Relaxed structures from a DFT study of Pb in place of Ba at the 180° domain wall on (100) in tetragonal BaTiO3

They can include metastable forms and reference structures, such as a clean host or a free molecule. Learned potentials proposed many of the starting structures, and made any amorphous part.

The defect with the wall at one place (Ba35O108PbTi36), relaxed in r2SCAN+rVV10:
180
Lattice="8.3186 0 0 0 7.8106 0 -0.0004 0 35.1627" pbc="T T T"
Ba 4.146 0.019 -0.001
Ba 8.302 0.019 -0.001
O 2.066 1.97 -0.003
O 6.226 1.971 0.001
Ba 4.146 3.924 -0.001
Ba 8.302 3.924 -0.001
O 2.066 5.876 -0.002
O 6.226 5.876 0.001
O 2.116 0.018 1.952
O 6.275 0.018 1.953
O 0.105 1.971 1.959
Ti 1.935 1.972 1.958
O 4.262 1.971 1.958
Ti 6.093 1.972 1.955
O 2.116 3.924 1.951
O 6.275 3.924 1.953
O 0.105 5.876 1.959
Ti 1.935 5.877 1.957
O 4.263 5.876 1.958
Ti 6.093 5.877 1.955
Ba 4.089 0.018 3.91
Ba 8.247 0.018 3.91
O 2.113 1.971 3.91
O 6.272 1.971 3.911
Ba 4.089 3.924 3.91
Ba 8.247 3.924 3.91
O 2.113 5.876 3.91
O 6.272 5.876 3.911
O 2.111 0.019 5.864
O 6.269 0.019 5.864
O 0.105 1.971 5.864
Ti 1.93 1.971 5.864
O 4.263 1.971 5.864
Ti 6.088 1.971 5.864
O 2.111 3.924 5.864
O 6.269 3.924 5.864
O 0.105 5.877 5.864
Ti 1.93 5.876 5.864
O 4.263 5.877 5.864
Ti 6.088 5.876 5.864
Ba 4.089 0.018 7.819
Ba 8.247 0.018 7.819
O 2.113 1.971 7.819
O 6.272 1.971 7.818
Ba 4.089 3.924 7.819
Ba 8.247 3.924 7.819
O 2.113 5.877 7.819
O 6.272 5.876 7.818
O 2.116 0.018 9.777
O 6.275 0.018 9.775
O 0.104 1.971 9.77
Ti 1.935 1.971 9.771
O 4.262 1.971 9.77
Ti 6.093 1.972 9.773
O 2.116 3.924 9.777
O 6.275 3.923 9.775
O 0.104 5.876 9.77
Ti 1.935 5.877 9.771
O 4.262 5.876 9.77
Ti 6.093 5.877 9.773
Ba 4.146 0.019 11.729
Ba 8.302 0.019 11.729
O 2.066 1.971 11.73
O 6.225 1.971 11.728
Ba 4.146 3.924 11.73
Ba 8.302 3.924 11.729
O 2.066 5.877 11.73
O 6.226 5.876 11.728
O 2.014 0.018 13.685
O 6.174 0.018 13.681
Ti 2.196 1.971 13.684
O 4.026 1.971 13.689
Ti 6.357 1.972 13.69
O 8.188 1.971 13.689
O 2.014 3.924 13.684
O 6.174 3.923 13.681
Ti 2.196 5.877 13.684
O 4.026 5.876 13.688
Ti 6.357 5.878 13.69
O 8.188 5.877 13.689
Ba 0.041 0.019 15.641
Ba 4.204 0.019 15.639
O 2.018 1.972 15.643
O 6.177 1.971 15.638
Ba 0.04 3.924 15.64
Ba 4.204 3.924 15.64
O 2.018 5.875 15.643
O 6.177 5.876 15.638
O 2.02 0.018 17.596
O 6.179 0.018 17.591
Ti 2.2 1.973 17.588
O 4.025 1.972 17.596
Ti 6.362 1.971 17.601
O 8.187 1.972 17.593
O 2.019 3.923 17.6
O 6.18 3.924 17.591
Ti 2.2 5.877 17.589
O 4.025 5.876 17.596
Ti 6.362 5.877 17.601
O 8.187 5.876 17.593
Ba 4.206 0.02 19.544
O 6.184 1.971 19.546
Ba 0.032 3.924 19.548
O 6.184 5.877 19.546
Ba 0.038 0.019 19.553
O 2.01 1.966 19.551
Ba 4.217 3.925 19.552
O 2.01 5.878 19.551
O 1.99 0.017 21.523
O 6.155 0.018 21.481
Ti 2.191 1.98 21.485
O 4.01 1.97 21.498
Ti 6.379 1.956 21.519
O 8.197 1.956 21.51
O 2.012 3.922 21.51
O 6.196 3.923 21.496
Ti 2.191 5.872 21.486
O 4.01 5.877 21.498
Ti 6.38 5.896 21.52
O 8.197 5.89 21.509
Pb 0.29 0.021 23.445
Ba 4.216 0.02 23.446
O 1.981 1.939 23.445
O 6.148 1.986 23.446
Ba 0.035 3.925 23.445
Ba 4.207 3.925 23.446
O 1.982 5.903 23.445
O 6.148 5.861 23.446
O 1.99 0.017 25.367
O 6.155 0.018 25.411
Ti 2.191 1.981 25.407
O 4.01 1.971 25.393
Ti 6.379 1.956 25.372
O 8.197 1.956 25.381
O 2.012 3.922 25.381
O 6.196 3.923 25.396
Ti 2.191 5.872 25.406
O 4.01 5.877 25.393
Ti 6.38 5.896 25.372
O 8.197 5.89 25.382
Ba 0.038 0.02 27.338
Ba 4.206 0.02 27.347
O 2.01 1.966 27.339
O 6.184 1.97 27.346
Ba 0.032 3.924 27.343
Ba 4.218 3.925 27.339
O 2.01 5.878 27.339
O 6.184 5.876 27.346
O 2.02 0.018 29.295
O 6.179 0.018 29.301
Ti 2.2 1.974 29.303
O 4.025 1.972 29.295
Ti 6.362 1.972 29.29
O 8.187 1.972 29.298
O 2.019 3.923 29.291
O 6.18 3.923 29.3
Ti 2.2 5.878 29.303
O 4.024 5.876 29.295
Ti 6.362 5.878 29.29
O 8.187 5.876 29.298
Ba 0.04 0.019 31.25
O 2.018 1.972 31.247
O 2.018 5.875 31.247
Ba 4.204 0.019 31.252
O 6.177 1.971 31.254
Ba 0.04 3.924 31.251
Ba 4.204 3.924 31.251
O 6.177 5.876 31.254
O 2.014 0.018 33.206
O 6.174 0.018 33.211
Ti 2.196 1.972 33.208
O 4.026 1.971 33.203
Ti 6.357 1.972 33.201
O 8.188 1.971 33.202
O 2.014 3.923 33.207
O 6.174 3.923 33.211
Ti 2.196 5.877 33.208
O 4.026 5.876 33.203
Ti 6.357 5.877 33.201
O 8.188 5.877 33.202

The defect with the wall at one place (Ba35O108PbTi36), relaxed in r2SCAN+rVV10:
180
Lattice="8.3186 0 0 0 7.8106 0 -0.0004 0 35.1627" pbc="T T T"
Ba 4.144 0.019 0.006
Ba 8.306 0.018 0.006
O 2.066 1.97 0.005
O 6.225 1.97 0.008
Ba 4.144 3.924 0.007
Ba 8.306 3.924 0.006
O 2.065 5.875 0.005
O 6.226 5.876 0.008
O 2.116 0.017 1.958
O 6.276 0.018 1.962
O 0.102 1.97 1.966
Ti 1.934 1.971 1.967
O 4.264 1.97 1.965
Ti 6.095 1.971 1.96
O 2.116 3.922 1.958
O 6.276 3.923 1.961
O 0.102 5.876 1.966
Ti 1.934 5.877 1.967
O 4.264 5.876 1.965
Ti 6.095 5.876 1.96
Ba 4.087 0.018 3.916
Ba 8.249 0.018 3.918
O 2.113 1.97 3.914
O 6.271 1.972 3.92
Ba 4.086 3.923 3.917
Ba 8.25 3.923 3.917
O 2.113 5.876 3.915
O 6.271 5.875 3.92
O 2.112 0.018 5.868
O 6.269 0.018 5.873
O 0.103 1.971 5.869
Ti 1.928 1.969 5.878
O 4.265 1.972 5.874
Ti 6.09 1.97 5.865
O 2.11 3.923 5.868
O 6.271 3.923 5.877
O 0.103 5.876 5.87
Ti 1.928 5.876 5.878
O 4.266 5.874 5.874
Ti 6.09 5.874 5.865
Ba 4.085 0.017 7.821
Ba 8.252 0.017 7.829
O 2.105 1.971 7.823
O 6.281 1.967 7.828
Ba 4.071 3.923 7.828
Ba 8.26 3.923 7.824
O 2.106 5.877 7.822
O 6.28 5.878 7.828
O 2.137 0.019 9.758
O 6.297 0.016 9.798
Ti 1.91 1.95 9.797
O 0.093 1.954 9.787
O 4.28 1.971 9.775
Ti 6.098 1.979 9.761
O 2.093 3.925 9.772
O 6.278 3.922 9.787
O 0.093 5.891 9.787
Ti 1.911 5.892 9.797
O 4.28 5.875 9.775
Ti 6.098 5.869 9.761
Ba 4.076 0.018 11.722
Pb 7.999 0.017 11.72
O 6.309 1.938 11.722
O 2.143 1.989 11.723
Ba 4.083 3.924 11.722
Ba 8.257 3.921 11.722
O 2.142 5.863 11.722
O 6.309 5.903 11.722
O 6.3 0.016 13.645
Ti 1.911 1.95 13.649
Ti 1.911 5.892 13.65
O 2.135 0.02 13.687
O 0.094 1.957 13.66
O 4.281 1.97 13.67
Ti 6.1 1.978 13.683
O 2.094 3.926 13.673
O 6.279 3.922 13.658
O 0.093 5.891 13.659
O 4.281 5.876 13.67
Ti 6.1 5.868 13.682
Ba 4.085 0.019 15.623
Ba 8.253 0.017 15.615
O 2.109 1.973 15.623
O 6.28 1.965 15.617
Ba 4.073 3.924 15.616
Ba 8.259 3.922 15.62
O 2.108 5.879 15.623
O 6.28 5.877 15.617
O 2.112 0.02 17.577
O 6.271 0.016 17.572
O 0.104 1.971 17.574
Ti 1.929 1.969 17.567
O 4.266 1.972 17.572
Ti 6.091 1.973 17.58
O 2.111 3.925 17.577
O 6.272 3.922 17.569
O 0.104 5.875 17.575
Ti 1.929 5.875 17.567
O 4.266 5.875 17.572
Ti 6.091 5.877 17.58
Ba 4.087 0.018 19.529
Ba 8.25 0.018 19.527
O 2.113 1.971 19.53
O 6.272 1.971 19.525
Ba 4.087 3.924 19.529
Ba 8.251 3.924 19.528
O 2.113 5.877 19.53
O 6.271 5.874 19.525
O 2.116 0.018 21.487
O 6.276 0.017 21.484
O 0.103 1.971 21.479
Ti 1.934 1.972 21.479
O 4.265 1.971 21.48
Ti 6.095 1.971 21.485
O 2.116 3.923 21.487
O 6.276 3.923 21.485
O 0.103 5.876 21.479
Ti 1.934 5.877 21.479
O 4.264 5.876 21.48
Ti 6.095 5.877 21.485
Ba 4.142 0.019 23.439
Ba 8.305 0.019 23.439
O 2.066 1.97 23.44
O 6.226 1.97 23.438
Ba 4.143 3.924 23.439
Ba 8.305 3.924 23.44
O 2.066 5.875 23.44
O 6.225 5.875 23.438
O 2.015 0.017 25.393
O 6.174 0.017 25.392
Ti 2.197 1.972 25.395
O 4.028 1.971 25.398
Ti 6.356 1.972 25.397
O 8.186 1.971 25.398
O 2.015 3.923 25.393
O 6.174 3.922 25.392
Ti 2.197 5.878 25.395
O 4.028 5.876 25.398
Ti 6.356 5.878 25.397
O 8.186 5.876 25.398
Ba 0.044 0.019 27.35
Ba 4.201 0.019 27.35
O 6.177 1.97 27.35
Ba 0.044 3.924 27.35
Ba 4.202 3.924 27.35
O 6.177 5.875 27.35
O 2.018 1.97 27.35
O 2.018 5.875 27.35
O 2.021 0.017 29.304
O 6.179 0.017 29.304
Ti 2.202 1.973 29.305
O 4.027 1.971 29.304
Ti 6.361 1.973 29.304
O 8.185 1.97 29.304
O 2.021 3.922 29.304
O 6.18 3.922 29.304
Ti 2.202 5.878 29.304
O 4.027 5.876 29.304
Ti 6.361 5.879 29.304
O 8.185 5.876 29.304
Ba 0.044 0.019 31.258
Ba 4.201 0.019 31.259
O 2.018 1.97 31.257
O 6.178 1.97 31.259
Ba 0.043 3.924 31.258
Ba 4.201 3.924 31.259
O 2.019 5.875 31.258
O 6.178 5.875 31.259
O 2.015 0.017 33.215
O 6.174 0.017 33.217
Ti 2.197 1.972 33.214
O 4.028 1.971 33.21
Ti 6.356 1.972 33.211
O 8.186 1.97 33.21
O 2.015 3.922 33.215
O 6.174 3.923 33.217
Ti 2.197 5.877 33.213
O 4.028 5.876 33.21
Ti 6.356 5.877 33.211
O 8.186 5.876 33.21

The defect with the wall at one place (Ba35O108PbTi36), relaxed in r2SCAN+rVV10:
180
Lattice="8.3186 0 0 0 7.8106 0 -0.0004 0 35.1627" pbc="T T T"
Ba 4.146 0.02 0.002
Ba 8.303 0.019 0.003
O 2.066 1.972 0.003
O 6.225 1.971 0.002
Ba 4.146 3.925 0.002
Ba 8.304 3.925 0.003
O 2.066 5.877 0.003
O 6.225 5.877 0.002
O 2.117 0.019 1.957
O 6.275 0.019 1.955
O 0.105 1.972 1.962
Ti 1.935 1.972 1.958
O 4.262 1.972 1.962
Ti 6.093 1.972 1.961
O 2.117 3.924 1.957
O 6.275 3.924 1.954
O 0.105 5.877 1.962
Ti 1.935 5.878 1.958
O 4.262 5.877 1.962
Ti 6.093 5.877 1.961
Ba 4.09 0.019 3.914
Ba 8.246 0.019 3.913
O 2.113 1.972 3.915
O 6.272 1.972 3.912
Ba 4.09 3.925 3.914
Ba 8.246 3.924 3.913
O 2.113 5.877 3.915
O 6.272 5.877 3.912
O 2.111 0.019 5.871
O 6.269 0.019 5.865
O 0.106 1.972 5.867
Ti 1.931 1.972 5.864
O 4.262 1.972 5.868
Ti 6.087 1.972 5.872
O 2.111 3.925 5.87
O 6.269 3.924 5.865
O 0.106 5.877 5.867
Ti 1.931 5.877 5.864
O 4.262 5.877 5.868
Ti 6.087 5.877 5.872
Ba 4.09 0.019 7.824
Ba 8.245 0.019 7.821
O 2.113 1.974 7.825
O 6.272 1.971 7.819
Ba 4.091 3.924 7.825
Ba 8.245 3.924 7.82
O 2.113 5.876 7.825
O 6.272 5.877 7.818
O 2.115 0.02 9.781
O 6.274 0.018 9.776
O 0.104 1.973 9.771
Ti 1.933 1.971 9.768
O 4.262 1.972 9.777
Ti 6.094 1.972 9.784
O 2.117 3.925 9.787
O 6.274 3.923 9.776
O 0.104 5.875 9.772
Ti 1.933 5.875 9.768
O 4.262 5.877 9.777
Ti 6.094 5.879 9.784
Ba 4.147 0.019 11.732
Ba 8.3 0.019 11.736
O 2.059 1.969 11.737
O 6.231 1.971 11.729
Ba 4.159 3.925 11.739
Ba 8.292 3.925 11.731
O 2.059 5.882 11.737
O 6.231 5.876 11.729
O 1.984 0.019 13.707
O 6.147 0.019 13.662
Ti 2.186 1.979 13.673
O 4.01 1.972 13.69
Ti 6.375 1.952 13.707
O 8.197 1.956 13.699
O 2.006 3.925 13.694
O 6.191 3.924 13.68
Ti 2.186 5.87 13.673
O 4.01 5.877 13.69
Ti 6.375 5.894 13.708
O 8.198 5.892 13.699
Pb 0.289 0.017 15.632
Ba 4.215 0.018 15.634
O 1.982 1.943 15.634
O 6.149 1.986 15.633
Ba 0.034 3.924 15.633
Ba 4.206 3.924 15.634
O 1.982 5.908 15.634
O 6.149 5.862 15.633
O 1.99 0.02 17.557
O 6.155 0.019 17.599
Ti 2.191 1.977 17.594
O 4.01 1.972 17.581
Ti 6.38 1.953 17.56
O 8.197 1.958 17.571
O 2.012 3.925 17.569
O 6.196 3.925 17.583
Ti 2.191 5.868 17.594
O 4.01 5.878 17.581
Ti 6.38 5.894 17.561
O 8.197 5.892 17.57
Ba 0.038 0.019 19.527
Ba 4.205 0.018 19.535
O 2.01 1.969 19.528
O 6.184 1.971 19.534
Ba 0.032 3.924 19.532
Ba 4.217 3.923 19.527
O 2.01 5.881 19.528
O 6.184 5.877 19.534
O 2.021 0.019 21.483
O 6.179 0.019 21.488
Ti 2.2 1.972 21.491
O 4.025 1.972 21.483
Ti 6.362 1.971 21.478
O 8.187 1.972 21.486
O 2.02 3.925 21.479
O 6.18 3.924 21.488
Ti 2.2 5.876 21.491
O 4.025 5.876 21.483
Ti 6.361 5.878 21.479
O 8.187 5.876 21.486
Ba 0.042 0.02 23.438
Ba 4.204 0.019 23.44
O 2.018 1.973 23.436
O 6.176 1.971 23.442
Ba 0.041 3.925 23.438
Ba 4.205 3.925 23.439
O 2.018 5.876 23.436
O 6.176 5.877 23.442
O 2.02 0.019 25.39
O 6.18 0.018 25.394
Ti 2.201 1.973 25.396
O 4.025 1.972 25.393
Ti 6.361 1.973 25.389
O 8.187 1.972 25.392
O 2.02 3.924 25.391
O 6.181 3.924 25.394
Ti 2.201 5.878 25.395
O 4.025 5.877 25.393
Ti 6.361 5.878 25.389
O 8.187 5.877 25.392
Ba 0.042 0.02 27.346
Ba 4.204 0.02 27.347
O 2.017 1.971 27.345
O 6.177 1.971 27.348
Ba 0.042 3.925 27.346
Ba 4.204 3.925 27.347
O 2.017 5.877 27.345
O 6.177 5.876 27.348
O 2.02 0.018 29.3
O 6.18 0.018 29.301
Ti 2.201 1.973 29.301
O 4.025 1.972 29.3
Ti 6.362 1.973 29.299
O 8.187 1.972 29.3
O 2.02 3.924 29.299
O 6.18 3.924 29.301
Ti 2.201 5.878 29.301
O 4.025 5.877 29.3
Ti 6.362 5.878 29.299
O 8.187 5.877 29.3
Ba 0.041 0.02 31.255
Ba 4.203 0.02 31.255
O 2.018 1.971 31.253
O 6.177 1.971 31.254
Ba 0.041 3.925 31.255
Ba 4.203 3.925 31.255
O 2.018 5.877 31.254
O 6.178 5.877 31.254
O 2.014 0.019 33.212
O 6.174 0.019 33.212
Ti 2.196 1.973 33.208
O 4.026 1.972 33.206
Ti 6.356 1.973 33.208
O 8.187 1.972 33.206
O 2.014 3.924 33.212
O 6.174 3.924 33.212
Ti 2.196 5.878 33.208
O 4.026 5.877 33.206
Ti 6.356 5.878 33.208
O 8.187 5.877 33.206

The defect with the wall at one place (Ba35O108PbTi36), relaxed in r2SCAN+rVV10:
180
Lattice="8.3186 0 0 0 7.8106 0 -0.0004 0 35.1627" pbc="T T T"
Ba 4.145 0.02 0.003
Ba 8.305 0.02 0.003
O 2.066 1.972 0.003
O 6.225 1.971 0.003
Ba 4.145 3.925 0.003
Ba 8.305 3.925 0.003
O 2.066 5.877 0.003
O 6.225 5.877 0.003
O 2.116 0.019 1.956
O 6.275 0.019 1.957
O 0.103 1.972 1.962
Ti 1.934 1.972 1.961
O 4.263 1.972 1.962
Ti 6.093 1.972 1.96
O 2.116 3.924 1.956
O 6.275 3.924 1.957
O 0.103 5.877 1.963
Ti 1.934 5.878 1.961
O 4.263 5.877 1.962
Ti 6.093 5.878 1.96
Ba 4.087 0.019 3.914
Ba 8.247 0.019 3.914
O 2.112 1.972 3.914
O 6.271 1.971 3.915
Ba 4.087 3.925 3.914
Ba 8.247 3.924 3.914
O 2.112 5.877 3.914
O 6.271 5.877 3.915
O 2.109 0.019 5.868
O 6.268 0.019 5.869
O 0.103 1.972 5.869
Ti 1.928 1.972 5.87
O 4.262 1.972 5.869
Ti 6.087 1.972 5.868
O 2.109 3.925 5.868
O 6.268 3.924 5.868
O 0.103 5.877 5.869
Ti 1.928 5.877 5.87
O 4.262 5.877 5.869
Ti 6.087 5.877 5.868
Ba 4.085 0.019 7.823
Ba 8.245 0.019 7.823
O 2.112 1.973 7.823
O 6.27 1.972 7.823
Ba 4.085 3.925 7.824
Ba 8.245 3.924 7.822
O 2.112 5.878 7.823
O 6.27 5.876 7.823
O 2.108 0.02 9.776
O 6.266 0.018 9.776
O 0.101 1.974 9.775
Ti 1.926 1.971 9.779
O 4.261 1.972 9.779
Ti 6.087 1.973 9.775
O 2.108 3.925 9.778
O 6.267 3.924 9.779
O 0.101 5.875 9.776
Ti 1.926 5.876 9.779
O 4.261 5.876 9.779
Ti 6.087 5.878 9.775
Ba 4.085 0.019 11.73
Ba 8.246 0.018 11.733
O 2.101 1.972 11.732
O 6.276 1.969 11.73
Ba 4.082 3.924 11.737
Ba 8.247 3.924 11.731
O 2.101 5.88 11.732
O 6.276 5.879 11.73
O 2.117 0.02 13.681
O 6.282 0.019 13.696
O 0.086 1.947 13.699
Ti 1.919 1.96 13.692
O 4.269 1.971 13.677
Ti 6.103 1.965 13.68
O 2.093 3.926 13.684
O 6.283 3.925 13.687
O 0.086 5.902 13.7
Ti 1.92 5.884 13.692
O 4.268 5.877 13.678
Ti 6.103 5.88 13.679
Ba 4.145 0.018 15.63
Pb 8.305 0.012 15.63
O 2.066 1.97 15.626
O 6.225 1.968 15.635
Ba 4.146 3.923 15.63
Ba 8.304 3.922 15.63
O 2.064 5.883 15.626
O 6.226 5.882 15.634
O 2.008 0.021 17.564
O 6.174 0.019 17.579
O 8.205 1.947 17.561
Ti 2.188 1.964 17.58
O 4.022 1.971 17.583
Ti 6.372 1.96 17.568
O 2.008 3.926 17.573
O 6.198 3.925 17.576
Ti 2.188 5.878 17.581
O 4.023 5.877 17.582
Ti 6.37 5.885 17.569
O 8.205 5.902 17.56
Ba 0.046 0.019 19.527
Ba 4.206 0.018 19.53
O 2.015 1.97 19.53
O 6.19 1.97 19.528
Ba 0.044 3.924 19.529
Ba 4.209 3.923 19.523
O 2.015 5.881 19.53
O 6.19 5.878 19.528
O 2.025 0.019 21.484
O 6.183 0.019 21.484
Ti 2.205 1.971 21.485
O 4.03 1.972 21.481
Ti 6.365 1.972 21.481
O 8.19 1.974 21.485
O 2.024 3.925 21.481
O 6.183 3.924 21.482
Ti 2.205 5.876 21.485
O 4.03 5.876 21.481
Ti 6.365 5.877 21.482
O 8.19 5.875 21.485
Ba 0.046 0.02 23.437
Ba 4.206 0.019 23.437
O 2.021 1.973 23.437
O 6.179 1.972 23.438
Ba 0.046 3.925 23.438
Ba 4.207 3.925 23.436
O 2.021 5.877 23.437
O 6.179 5.876 23.438
O 2.023 0.019 25.391
O 6.183 0.019 25.392
Ti 2.204 1.973 25.392
O 4.029 1.972 25.391
Ti 6.363 1.973 25.39
O 8.188 1.972 25.391
O 2.023 3.924 25.391
O 6.183 3.924 25.392
Ti 2.204 5.878 25.392
O 4.029 5.877 25.392
Ti 6.363 5.878 25.391
O 8.188 5.877 25.391
Ba 0.045 0.02 27.345
Ba 4.205 0.02 27.346
O 2.019 1.971 27.345
O 6.179 1.971 27.346
Ba 0.045 3.925 27.345
Ba 4.205 3.925 27.346
O 2.019 5.877 27.345
O 6.179 5.877 27.346
O 2.022 0.019 29.3
O 6.181 0.019 29.3
Ti 2.203 1.973 29.3
O 4.028 1.972 29.3
Ti 6.362 1.973 29.299
O 8.187 1.972 29.299
O 2.022 3.924 29.299
O 6.181 3.924 29.3
Ti 2.203 5.878 29.3
O 4.028 5.877 29.3
Ti 6.362 5.878 29.299
O 8.187 5.877 29.299
Ba 0.043 0.02 31.254
Ba 4.203 0.02 31.255
O 2.019 1.971 31.254
O 6.178 1.971 31.254
Ba 0.043 3.925 31.254
Ba 4.203 3.925 31.254
O 2.019 5.877 31.254
O 6.179 5.877 31.254
O 2.015 0.019 33.212
O 6.174 0.019 33.212
Ti 2.197 1.973 33.209
O 4.027 1.972 33.206
Ti 6.356 1.973 33.208
O 8.187 1.972 33.206
O 2.015 3.924 33.212
O 6.174 3.924 33.212
Ti 2.197 5.878 33.209
O 4.027 5.877 33.206
Ti 6.356 5.878 33.208
O 8.187 5.877 33.206

The defect with the wall at one place (Ba35O108PbTi36), relaxed in r2SCAN+rVV10:
180
Lattice="8.3186 0 0 0 7.8106 0 -0.0004 0 35.1627" pbc="T T T"
Ba 4.144 0.02 0.003
Ba 8.306 0.02 0.003
O 2.066 1.971 0.003
O 6.225 1.971 0.004
Ba 4.144 3.925 0.003
Ba 8.306 3.925 0.003
O 2.065 5.877 0.003
O 6.225 5.877 0.004
O 2.116 0.019 1.956
O 6.276 0.019 1.957
O 0.103 1.972 1.963
Ti 1.934 1.972 1.962
O 4.264 1.972 1.963
Ti 6.094 1.972 1.959
O 2.116 3.924 1.956
O 6.276 3.924 1.958
O 0.103 5.877 1.963
Ti 1.934 5.878 1.962
O 4.264 5.877 1.963
Ti 6.094 5.877 1.959
Ba 4.087 0.019 3.913
Ba 8.249 0.019 3.915
O 2.113 1.972 3.913
O 6.272 1.971 3.916
Ba 4.087 3.924 3.914
Ba 8.249 3.924 3.914
O 2.113 5.877 3.913
O 6.272 5.877 3.916
O 2.11 0.02 5.866
O 6.27 0.019 5.871
O 0.103 1.972 5.869
Ti 1.929 1.971 5.872
O 4.265 1.972 5.868
Ti 6.089 1.972 5.865
O 2.11 3.925 5.866
O 6.27 3.924 5.87
O 0.103 5.877 5.869
Ti 1.929 5.877 5.872
O 4.265 5.877 5.868
Ti 6.089 5.877 5.865
Ba 4.086 0.019 7.822
Ba 8.249 0.019 7.824
O 2.114 1.972 7.82
O 6.273 1.972 7.825
Ba 4.085 3.925 7.822
Ba 8.249 3.924 7.823
O 2.114 5.878 7.82
O 6.273 5.875 7.825
O 2.111 0.02 9.773
O 6.269 0.018 9.778
O 0.103 1.972 9.775
Ti 1.928 1.97 9.783
O 4.265 1.973 9.778
Ti 6.09 1.973 9.77
O 2.11 3.925 9.773
O 6.27 3.924 9.782
O 0.103 5.876 9.775
Ti 1.928 5.876 9.783
O 4.265 5.876 9.778
Ti 6.09 5.877 9.77
Ba 4.085 0.019 11.726
Ba 8.252 0.018 11.734
O 2.106 1.973 11.727
O 6.28 1.968 11.733
Ba 4.073 3.924 11.734
Ba 8.258 3.923 11.729
O 2.106 5.879 11.727
O 6.28 5.88 11.733
O 2.135 0.021 13.662
O 6.299 0.019 13.704
O 0.093 1.957 13.69
Ti 1.91 1.952 13.701
O 4.28 1.971 13.68
Ti 6.099 1.976 13.667
O 2.093 3.926 13.678
O 6.278 3.925 13.692
O 0.093 5.892 13.691
Ti 1.91 5.893 13.701
O 4.28 5.878 13.68
Ti 6.099 5.868 13.667
Ba 4.076 0.018 15.628
Pb 8.002 0.015 15.63
O 6.307 1.942 15.627
O 2.141 1.988 15.628
Ba 4.084 3.923 15.628
Ba 8.256 3.922 15.628
O 2.14 5.864 15.628
O 6.308 5.908 15.627
O 2.143 0.021 17.598
O 6.305 0.019 17.555
O 0.093 1.956 17.562
Ti 1.915 1.951 17.554
O 4.28 1.972 17.571
Ti 6.104 1.977 17.588
O 2.099 3.927 17.581
O 6.284 3.925 17.567
O 0.093 5.893 17.561
Ti 1.915 5.892 17.554
O 4.28 5.877 17.571
Ti 6.104 5.868 17.588
Ba 4.143 0.018 19.529
Ba 8.308 0.018 19.526
O 2.058 1.974 19.532
O 6.231 1.968 19.525
Ba 4.131 3.924 19.523
Ba 8.316 3.924 19.531
O 2.058 5.878 19.532
O 6.231 5.881 19.525
O 2.016 0.02 21.485
O 6.175 0.019 21.48
Ti 2.196 1.97 21.478
O 4.027 1.972 21.484
Ti 6.357 1.973 21.493
O 8.186 1.973 21.49
O 2.015 3.925 21.485
O 6.173 3.924 21.474
Ti 2.196 5.877 21.478
O 4.027 5.877 21.484
Ti 6.357 5.877 21.493
O 8.186 5.875 21.49
Ba 0.045 0.019 23.44
Ba 4.199 0.019 23.437
O 2.019 1.972 23.442
O 6.177 1.973 23.436
Ba 0.045 3.925 23.441
Ba 4.199 3.925 23.436
O 2.018 5.878 23.442
O 6.177 5.875 23.436
O 2.021 0.019 25.395
O 6.179 0.018 25.39
Ti 2.203 1.973 25.39
O 4.028 1.972 25.393
Ti 6.36 1.973 25.397
O 8.184 1.972 25.394
O 2.021 3.924 25.395
O 6.179 3.924 25.391
Ti 2.203 5.878 25.39
O 4.028 5.877 25.393
Ti 6.36 5.878 25.397
O 8.184 5.877 25.394
Ba 0.045 0.02 27.348
Ba 4.201 0.02 27.347
O 2.017 1.971 27.349
O 6.176 1.971 27.345
Ba 0.045 3.925 27.348
Ba 4.201 3.925 27.347
O 2.017 5.877 27.349
O 6.176 5.877 27.345
O 2.021 0.019 29.302
O 6.179 0.018 29.3
Ti 2.202 1.973 29.299
O 4.027 1.972 29.301
Ti 6.36 1.973 29.303
O 8.185 1.972 29.301
O 2.021 3.924 29.302
O 6.179 3.924 29.3
Ti 2.202 5.879 29.299
O 4.027 5.877 29.301
Ti 6.36 5.878 29.303
O 8.185 5.877 29.301
Ba 0.043 0.02 31.256
Ba 4.201 0.02 31.255
O 2.018 1.971 31.256
O 6.177 1.971 31.254
Ba 0.043 3.925 31.256
Ba 4.2 3.925 31.255
O 2.018 5.877 31.256
O 6.177 5.876 31.254
O 2.015 0.019 33.213
O 6.174 0.019 33.213
Ti 2.197 1.973 33.209
O 4.028 1.972 33.207
Ti 6.355 1.973 33.209
O 8.186 1.972 33.207
O 2.015 3.924 33.213
O 6.174 3.924 33.213
Ti 2.197 5.878 33.209
O 4.028 5.877 33.207
Ti 6.355 5.878 33.209
O 8.186 5.877 33.207
